Calculations on Er(OH)Se in #11 with r²SCAN+rVV10 (remark: 4f moments left out) yield a net magnetization of 0.00 μ_B/atom. Calculations on pyrochlore La2Mo2O7 (j: 0.2, double counting: following, bands: r2scan, kelvin: 600) with r²SCAN+DMFT at 600 K with J = 0.2 eV yield a proportion of states on the magnetic ions at the poorer edge of the DMFT band gap, defined as 0 if the gap is absent or set by a broad band of 0.00 %. Calculations on Mg2AlCr3O6(CO3)2 in #146 with r2SCAN (remark: the magnetic order is undecided) yield a max. atomic moment of 2.32 Bohr magnetons, a spontaneous magnetization of 0.18 T and an energy by which FM order is favored over the best competing order of -139.7 meV per magnetic atom. Calculations on Y3AlSb4 in P3m1 (no spin) with r²SCAN+rVV10 yield a mass per unit volume of 5.47 g cm⁻³, a cohesive energy Ec of 4.53 eV/atom and a density of states at the Fermi energy of 0.146 per eV per atom. With r²SCAN+rVV10, we obtain for ReBr2Cl2 in #43 a max. atomic moment of 1.57 Bohr magnetons, a spontaneous magnetization of 0.00 T and an energy by which FM order is favored over the best competing order of -101 meV per magnetic atom. Calculations on SnIr2O7 in P21/c with r²SCAN+rVV10 yield a mean atomic volume of 10.9 Å^3/atom. Calculations on copper(II) pyrophosphate in #15 with r²SCAN+rVV10 yield a mass per unit volume of 3.97 g cm⁻³, a formation energy with respect to competing phases of 26 meV per atom, a cohesive energy Ec of 5.03 eV/atom and a density of states at the Fermi energy of 0.00 per eV per atom. With r²SCAN+rVV10, we obtain for anti-K2NiF4-type Ca4As2O a net magnetization of 0.00 μ_B/atom.